Calculated properties

Calculations on a lone Ru adatom on the W-alloyed Cu(111) surface, with W in 25% of top-layer sites with GGA-PBEsol (remark: the adatom is metastable, as it's lower once it enters or rearranges the surface; the added element's arrangement is assumed) yield an energy change on exchange with a surface atom of -1.327 eV.